Computed values

At the r2SCAN+DMFT at 600 K, paramagnetic level, NTi$_{2}$Zn MAX phase (double counting: following, bands: r2scan, kelvin: 600) shows a PM-state E$_{gap}$ (DMFT) of 0.0 eV, a DMFT mass enhancement of 1.14, a coefficient of the T-linear electronic heat capacity per formula unit in DMFT of 4.5 mJ/(mol K²), a long-lived local magnetic moment (DMFT) of 0.07 Bohr magnetons and an equal-time local moment from DMFT of 1.542 Bohr magnetons.

According to r2SCAN+DMFT at 600 K with U = 4.5 eV, J = 0.7 eV and a fixed double counting, paramagnetic, Cr3P in I-4 (u: 4.5, j: 0.7, double counting: fixed, bands: r2scan, kelvin: 600) has a PM-state E$_{gap}$ (DMFT) of 0.0 eV, a DMFT mass enhancement of 1.29, a coefficient of the T-linear electronic heat capacity per formula unit in DMFT of 9.3 mJ/(mol K²), a largest screened local moment along one axis from paramagnetic DMFT of 0.23 Bohr magnetons and a largest DMFT instantaneous on-site magnetic moment (z component) of 1.96 Bohr magnetons.

According to PBEsol+DMFT at 600 K with a fixed double counting, paramagnetic, titanium copper nitride (Ti$_{4}$CuN$_{2}$) in Cmcm has a PM-state E$_{gap}$ (DMFT) of 0.0 eV, a DMFT mass enhancement of 1.16, a coefficient of the T-linear electronic heat capacity per formula unit in DMFT of 10.4 mJ/(mol K²), a largest DMFT instantaneous on-site magnetic moment (z component) of 1.59 Bohr magnetons and a largest screened local moment along one axis from paramagnetic DMFT of 0.11 Bohr magnetons.

At the r2SCAN+DMFT at 600 K with a fixed double counting, paramagnetic level, tantalum vanadium carbide (Ta$_{2}$V$_{2}$C$_{3}$) in C2/m shows a PM-state E$_{gap}$ (DMFT) of 0.0 eV, a DMFT mass enhancement of 1.16, a coefficient of the T-linear electronic heat capacity per formula unit in DMFT of 9.3 mJ/(mol K²), a largest DMFT instantaneous on-site magnetic moment (z component) of 1.74 Bohr magnetons and a largest screened local moment along one axis from paramagnetic DMFT of 0.13 Bohr magnetons.

At the r2SCAN+DMFT at 600 K with a fixed double counting, paramagnetic level, L12 Fe$_{3}$Pt in Pm$\bar{3}$m shows a PM-state E$_{gap}$ (DMFT) of 0.0 eV and a largest screened local moment along one axis from paramagnetic DMFT of 1.90 Bohr magnetons.

At the PBEsol+DMFT at 600 K with a fixed double counting, paramagnetic level, intermetallic VCo$_{2}$Pd in R$\bar{3}$m shows a PM-state E$_{gap}$ (DMFT) of 0.0 eV, a DMFT mass enhancement of 1.69, a coefficient of the T-linear electronic heat capacity per formula unit in DMFT of 18.2 mJ/(mol K²), a largest DMFT instantaneous on-site magnetic moment (z component) of 1.99 Bohr magnetons and a largest screened local moment along one axis from paramagnetic DMFT of 0.40 Bohr magnetons.

At the r2SCAN+DMFT at 600 K with a fixed double counting, paramagnetic level, tantalum iron germanide (TaFeGe) in Pnma shows a PM-state E$_{gap}$ (DMFT) of 0.0 eV, an equal-time local moment from DMFT of 2.005 Bohr magnetons and a long-lived local magnetic moment (DMFT) of 1.16 Bohr magnetons.

At the PBEsol+DMFT at 600 K with a fixed double counting, paramagnetic level, manganese carbide (Mn$_{4}$C) in Pm$\bar{3}$m shows a PM-state E$_{gap}$ (DMFT) of 0.0 eV, a largest DMFT instantaneous on-site magnetic moment (z component) of 4.00 Bohr magnetons and a long-lived local magnetic moment (DMFT) of 3.90 Bohr magnetons.

At the PBEsol+DMFT at 600 K with a fixed double counting, paramagnetic level, Ti2NbMo2 in R-3m shows a PM-state E$_{gap}$ (DMFT) of 0.0 eV, a DMFT mass enhancement of 1.10, a coefficient of the T-linear electronic heat capacity per formula unit in DMFT of 17.6 mJ/(mol K²), a largest DMFT instantaneous on-site magnetic moment (z component) of 1.74 Bohr magnetons and a largest screened local moment along one axis from paramagnetic DMFT of 0.20 Bohr magnetons.

According to r2SCAN+DMFT at 600 K with a fixed double counting, paramagnetic, yttrium cobalt boride (YCo$_{4}$B) in P6/mmm has a PM-state E$_{gap}$ (DMFT) of 0.0 eV, a largest DMFT instantaneous on-site magnetic moment (z component) of 1.56 Bohr magnetons and a largest screened local moment along one axis from paramagnetic DMFT of 0.76 Bohr magnetons.

At the r2SCAN+DMFT at 600 K with a fixed double counting, paramagnetic level, D011 Al$_{3}$Ni shows a PM-state E$_{gap}$ (DMFT) of 0.0 eV, a DMFT mass enhancement of 1.04, a coefficient of the T-linear electronic heat capacity per formula unit in DMFT of 2.4 mJ/(mol K²), a largest DMFT instantaneous on-site magnetic moment (z component) of 0.91 Bohr magnetons and a largest screened local moment along one axis from paramagnetic DMFT of 0.00 Bohr magnetons. In experiments on it, the band gap is 0 eV (metallic, no gap).

According to r2SCAN+DMFT at 600 K with a fixed double counting, paramagnetic, lanthanum nickel arsenide (LaNiAs$_{2}$) in P4/nmm (double counting: fixed, bands: r2scan, kelvin: 600) has a PM-state E$_{gap}$ (DMFT) of 0.0 eV, a DMFT mass enhancement of 1.27, a coefficient of the T-linear electronic heat capacity per formula unit in DMFT of 9.1 mJ/(mol K²), a largest screened local moment along one axis from paramagnetic DMFT of 0.12 Bohr magnetons and a largest DMFT instantaneous on-site magnetic moment (z component) of 1.00 Bohr magnetons.

According to PBEsol+DMFT at 600 K with a fixed double counting, paramagnetic, Co3CuN in Pm-3m has a PM-state E$_{gap}$ (DMFT) of 0.0 eV, a DMFT mass enhancement of 2.71, a coefficient of the T-linear electronic heat capacity per formula unit in DMFT of 105.1 mJ/(mol K²), a largest DMFT instantaneous on-site magnetic moment (z component) of 1.60 Bohr magnetons and a largest screened local moment along one axis from paramagnetic DMFT of 0.84 Bohr magnetons.

At the PBEsol+DMFT at 600 K with a fixed double counting, paramagnetic level, barium nickel hydride (Ba$_{2}$NiH$_{5}$) in I4mm shows a PM-state E$_{gap}$ (DMFT) of 0.0 eV, a largest DMFT instantaneous on-site magnetic moment (z component) of 0.97 Bohr magnetons and a largest screened local moment along one axis from paramagnetic DMFT of 0.43 Bohr magnetons.

At the PBEsol+DMFT at 600 K with a fixed double counting, paramagnetic level, intermetallic MnZnGa in P6$_{3}$/mmc (double counting: fixed, bands: pbesol, kelvin: 600) shows a PM-state E$_{gap}$ (DMFT) of 0.0 eV, a largest screened local moment along one axis from paramagnetic DMFT of 3.11 Bohr magnetons and a largest DMFT instantaneous on-site magnetic moment (z component) of 3.35 Bohr magnetons.

According to r2SCAN+DMFT at 600 K with a fixed double counting, paramagnetic, Co$_{9}$Ga$_{4}$Nd in I4/mcm (remark: 4f levels left out; 4f moments left out) has a PM-state E$_{gap}$ (DMFT) of 0.0 eV, a largest DMFT instantaneous on-site magnetic moment (z component) of 1.52 Bohr magnetons and a largest screened local moment along one axis from paramagnetic DMFT of 0.52 Bohr magnetons.

According to PBEsol+DMFT at 600 K, paramagnetic, cubic perovskite NbO$_{3}$Sr in Pm$\bar{3}$m (double counting: following, bands: pbesol, kelvin: 600) has a PM-state E$_{gap}$ (DMFT) of 0.0 eV, a DMFT mass enhancement of 1.23, a coefficient of the T-linear electronic heat capacity per formula unit in DMFT of 4.2 mJ/(mol K²), a largest screened local moment along one axis from paramagnetic DMFT of 0.16 Bohr magnetons and a largest DMFT instantaneous on-site magnetic moment (z component) of 1.49 Bohr magnetons.

According to PBEsol+DMFT at 600 K with J = 1 eV and a fixed double counting, paramagnetic, intermetallic Ti$_{5}$Mn$_{7}$ in P$\bar{3}$m1 (j: 1.0, double counting: fixed, bands: pbesol, kelvin: 600) has a PM-state E$_{gap}$ (DMFT) of 0.0 eV, a largest screened local moment along one axis from paramagnetic DMFT of 2.00 Bohr magnetons and a largest DMFT instantaneous on-site magnetic moment (z component) of 2.89 Bohr magnetons.

According to r2SCAN+DMFT at 600 K with a fixed double counting, paramagnetic, CoCu$_{2}$O$_{5}$Si in C2/m (double counting: fixed, bands: r2scan, kelvin: 600) has a PM-state E$_{gap}$ (DMFT) of 2.04 eV, a largest screened local moment along one axis from paramagnetic DMFT of 2.81 Bohr magnetons and a largest DMFT instantaneous on-site magnetic moment (z component) of 2.84 Bohr magnetons.

At the PBEsol+DMFT at 600 K with a fixed double counting, paramagnetic level, intermetallic Fe$_{2}$Pt in Fd$\bar{3}$m shows a PM-state E$_{gap}$ (DMFT) of 0.0 eV, a largest DMFT instantaneous on-site magnetic moment (z component) of 2.55 Bohr magnetons and a largest screened local moment along one axis from paramagnetic DMFT of 2.14 Bohr magnetons.

At the r2SCAN+DMFT at 600 K with a fixed double counting, paramagnetic level, MgTi5N6 in C2/m shows a PM-state E$_{gap}$ (DMFT) of 0.0 eV, a DMFT mass enhancement of 1.17, a coefficient of the T-linear electronic heat capacity per formula unit in DMFT of 11.4 mJ/(mol K²), a largest DMFT instantaneous on-site magnetic moment (z component) of 1.42 Bohr magnetons and a largest screened local moment along one axis from paramagnetic DMFT of 0.11 Bohr magnetons.

At the PBEsol+DMFT at 600 K with a fixed double counting, paramagnetic level, intermetallic Ti$_{3}$Co$_{2}$Ga$_{3}$ in P$\bar{6}$2m shows a PM-state E$_{gap}$ (DMFT) of 0.0 eV, a DMFT mass enhancement of 1.25, a coefficient of the T-linear electronic heat capacity per formula unit in DMFT of 11.6 mJ/(mol K²), an equal-time local moment from DMFT of 1.615 Bohr magnetons and a long-lived local magnetic moment (DMFT) of 0.16 Bohr magnetons.

At the PBEsol+DMFT at 600 K with a fixed double counting, paramagnetic level, iron aluminum silicide (Fe$_{3}$Al$_{2}$Si$_{4}$) in Cmcm shows a PM-state E$_{gap}$ (DMFT) of 0.0 eV, a DMFT mass enhancement of 1.26, a coefficient of the T-linear electronic heat capacity per formula unit in DMFT of 8.4 mJ/(mol K²), an equal-time local moment from DMFT of 1.621 Bohr magnetons and a long-lived local magnetic moment (DMFT) of 0.13 Bohr magnetons.

According to PBEsol+DMFT at 600 K with a fixed double counting, paramagnetic, barium samarium cobalt oxide (BaSm$_{2}$CoO$_{5}$) in Immm (double counting: fixed, bands: pbesol, kelvin: 600) (remark: 4f levels left out; 4f moments left out) has a PM-state E$_{gap}$ (DMFT) of 2.12 eV, a largest screened local moment along one axis from paramagnetic DMFT of 2.71 Bohr magnetons and a largest DMFT instantaneous on-site magnetic moment (z component) of 2.76 Bohr magnetons.